DFT results

r2SCAN+rVV10 gives tetragonal K5LaBi4Te10 (I41/a, no. 88) a crystallographic density Dx of 5.57 g/cm3, a signed distance to the hull of all other phases (positive above) of 20 meV/atom and an energy of cohesion of 3.12 eV/atom.
r2SCAN+rVV10 predicts that BiMnSbS4 (Cmc21) has a largest atomic magnetic moment of 4.27 Bohr magnetons, a volume magnetization μ0M of 0.00 T and an E(lowest non-FM order) − E(FM) of -16 meV per magnetic atom.
DFT (r2SCAN) predicts that orthorhombic Nd4Ni4In (Immm, no. 71) has a V/N of 22.0 Å³ per atom.
DFT (r2SCAN) predicts that triclinic Pb4SiS5 (P1, no. 1) has an E_form of -0.54 eV/atom.
DFT (r2SCAN) gives orthorhombic Mn5As4 (Cmc21, no. 36) a net magnetization of 0.41 μ_B/atom.
r2SCAN+U ΔSCF, scaled to measurement gives orthorhombic NaLiCaI4 (Pnma, no. 62) an estimated lowest 4f→5d absorption energy of Ce³⁺ of 3.23 eV.
hybrid DFT (HSE06) predicts that Li4BaAl6O12 (I-43m) has a computed Eg^dir of 4.72 eV.
DFT (r2SCAN) gives the (11-22) trigonal Zr3FeAl5 surface (P-3m1, no. 164) an E_surf of 1.94 J/m2.
r2SCAN+rVV10 predicts that orthorhombic GeBr2 (Fdd2, no. 43) has a computed band gap of 2.65 eV.
DFT (r2SCAN) predicts that orthorhombic Rh (Cmcm, no. 63) has an E_form of 0.08 eV/atom.
DFT (r2SCAN) predicts that the (201) surface of CaAlRhO4 (Pnma) has an E_surf of 1.77 J/m2.
DFT (r2SCAN) predicts that the (22-1) surface of Ag8Al7MoF32 (P-1) has an E_surf of 0.53 J/m2.
hybrid DFT (HSE06) gives rhombohedral GaSiTe (R-3m, no. 166) a computed Eg^dir of 1.64 eV and a computed band gap including spin-orbit coupling of 1.12 eV.
r2SCAN+rVV10 predicts that orthorhombic ZnVO3F (Pmn21, no. 31) has an E_form of -2.38 eV/atom.
r2SCAN+rVV10 gives hexagonal Rb2Si4O9 (P-62m, no. 189) a crystallographic density Dx of 2.59 g/cm3, a signed distance to the hull of all other phases (positive above) of 118 meV/atom and an energy of cohesion of 5.88 eV/atom. In the lab, Rb2Si4O9 (amorphous) shows a density of 2.862 g/cm³.
the study of a defect (r2SCAN, against HSE06's band edges) predicts that a copper vacancy in trigonal YCu2ScSe4 (P3m1, no. 156) has an E_form (mid-gap Fermi level, growth conditions favoring the defect) of -0.27 eV.
DFT (r2SCAN) predicts that orthorhombic LiZn2GaO4 (Pmn21, no. 31) has a crystallographic density Dx of 4.98 g/cm3, a signed distance to the hull of all other phases (positive above) of 0 meV/atom and an energy of cohesion of 4.24 eV/atom.
DFT (r2SCAN) gives the (10-17) surface of Na3CuTa3NbO12 (R3) (remark: may be polar) an E_surf of 1.08 J/m2.
DFT (r2SCAN) gives the (010) orthorhombic TmRh2Si surface (Cmcm, no. 63) (slab: large) a r²SCAN adsorption energy of H2O of -0.71 eV, a r²SCAN adsorption energy of NH3 of -0.87 eV and a H2O adsorption energy minus NH3 adsorption energy with the r2SCAN meta-GGA functional of 0.16 eV.
r2SCAN+U predicts that triclinic Mg7Mn5Fe5Ge6O32 (P-1, no. 2) has a V/N of 10.7 Å³ per atom.
r2SCAN+rVV10 predicts that LiZn2PSe (R3m) has a bulk modulus B0 of 67 GPa.
DFT (r2SCAN) predicts that the (0001) hexagonal V5Ge3 surface (P63/mcm, no. 193) (slab: large) has a r2SCAN-calculated hydrogen adsorption energy ΔE_H of -1.00 eV, a r2SCAN-calculated nitrogen adsorption energy ΔE_N of -2.23 eV and a difference in adsorption energies (H minus N) at the r²SCAN level of 1.23 eV.
r2SCAN+rVV10 gives Cr2Ge3O12 (I-4) a crystallographic density Dx of 3.21 g/cm3, a signed distance to the hull of all other phases (positive above) of 121 meV/atom and an energy of cohesion of 4.86 eV/atom.
DFT (r2SCAN) predicts that hexagonal Hf12TlPbGe4C6 (P-6, no. 174) has a shear modulus G of 101 GPa and a Young modulus of 248 GPa.